Simulation summary

1. Pd2Cu13 in P-1, #2, silver on the palladium site (Ag_{Pd}), 1-in-4 replacement: DFT (r2SCAN) substitution energy E_sub 0.8 eV
2. Ga4Al2As3Sb3 in P3m1, #156, neutral vacancy on the arsenic sublattice (V_{As}) (site 3 of 3), pure-element reservoirs, 36-atom supercell: PET-OMat-S (machine-learned potential) energy of formation 3.6 eV
3. Sc2ZrAlC in P4/mmm, #123: DFT (r2SCAN) elastic constant C33 296.3 GPa, elastic constant C44 86.85 GPa, isotropic Poisson ratio (VRH) 0.181, polycrystalline longitudinal sound velocity 7.835 km/s, S-wave velocity of the polycrystalline material 4.889 km/s, elastic-constant Debye temperature TD 609.0 K
4. ordered Cd0.8Zn0.2S(100) slab in Imm2, #44, t_film = 8.1 Å: Stillinger-Weber (force field) E_surf 1.0 J/m²
5. B19′ TiPd(010) slab, t_film = 6.8 Å: PET-OMat-S (machine-learned potential) (remark: doubtful) E_surf 1.6 J/m²
6. TiTaAl2 in P4/mmm, #123: DFT (r2SCAN) density of states within about 0.4 eV of the Fermi energy 0.556 states/eV per atom
7. Y2CoNiB2N2 in P-4m2, #115, cadmium on the cobalt site (Cd_{Co}), 1-in-4 replacement: DFT (r2SCAN) density of states within about 0.4 eV of the Fermi energy 0.348 states/eV per atom
8. W3RhB3 in Cmcm, C substituting for B (next to 2 B), 1 in 18: hybrid DFT (HSE06) density of states within about 0.4 eV of the Fermi energy 0.302 states/eV per atom
9. ZrCo4P2 in P42/mnm, #136: DFT (r2SCAN) (remark: doubtful) ΔHf -0.7 eV per atom
10. K6MnTe4 in P63mc, #186, iron on the manganese site (Fe_{Mn}), 1-in-4 replacement: r2SCAN+rVV10 M_tot per cell 19 μB, maximum local spin moment 4.501 μB
11. tungsten digermanide in I4/mmm, #139, gold on the tungsten site (Au_{W}), 1-in-9 replacement: SevenNet-0 (machine-learned potential) substitution energy E_sub 1.2 eV
12. Ba6Zn3InGe4 in C2, #5: PET-MAD-S 1.6 (machine-learned potential) GH 19.10 GPa, Young's modulus (Voigt–Reuss–Hill average) 48.30 GPa, frequency of the highest optical mode at Γ in the computed cell 187.6 cm^-1, formation energy referenced to the Immm phases of Ba3Zn2Ge2 and Ba3In2Ge2 -4.701 meV/atom, isotropic Poisson ratio (VRH) 0.265, polycrystalline longitudinal sound velocity 3.345 km/s
13. Sr2CrReO6 in Fm-3m: DFT (PBEsol) (remark: doubtful) cell volume per atom 12 Å³ per atom
14. MnGa3 in P42/mnm, #136: DFT (PBEsol) (remark: without LO-TO splitting) maximum zone-center phonon frequency (no LO-TO splitting) 341 cm^-1
15. 15R-carborundum, germanium on the silicon site (Ge_{Si}) (site 5 of 5), 1-in-35 replacement: revPBE0 (remark: doubtful: the cell isn't fully relaxed) calculated widest band gap in the vicinity of the Fermi level 3.622 eV, calculated energy separation between the highest filled and lowest empty states 3.622 eV; vs measured: undoped SiC (15R, R3m): band gap 3.02 eV (0 K, indirect)
16. Ti5NbIr6 in Immm, (010) surface, 10.5 Å film: hybrid DFT (HSE06) workfunction 4.3 eV
17. RuRh2Pt in I-4m2, neutral Rh-on-Ru antisite, 32-atom cell: DFT (r2SCAN) average outward relaxation of the first-neighbor shell around the defect 0.013 Å, greatest distance moved by any host atom 0.016 Å
18. RuAl2(101) slab in I4/mmm, #139, t_film = 14.6 Å: SCAN (remark: doubtful: it includes the strain energy of another functional's geometry) E_surf 2.6 J/m²
19. ordered MoSSe0.5Te0.5 in Pm, #6, 2D sheet, thickness 1 layer: rVV10 (remark: doubtful) ionization potential 5.2 eV
20. ordered Mg0.25Zn0.75Se0.25S0.25Te0.5 in C2, #5: DFT (r2SCAN) (remark: doubtful) hole effective mass (harmonic mean over directions) 0.372 m_e
21. MgCd2SSe2 in Immm, #71: BLYP (remark: doubtful: the gap is so narrow that the bands may be inverted) hole effective mass (harmonic mean over directions) 0.508 m_e
22. γ-trititanium pentaoxide in C2/c, #15, nitrogen on the oxygen site (N_{O}) (site 1 of 3), 1-in-20 replacement: DFT (PBEsol) density of states within about 0.4 eV of the Fermi energy 0.618 states/eV per atom
23. Mg4PdAu2(0001) slab in R-3m, #166, t_film = 21.9 Å: DFT (r2SCAN) density of states within about 0.2 eV of the Fermi energy 0.336 states/eV per atom
24. Au4ZnGe(100) slab in Fddd, #70, t_film = 9.4 Å: DFT (LDA) (remark: doubtful: it includes the strain energy of another functional's geometry) E_surf 1.1 J/m²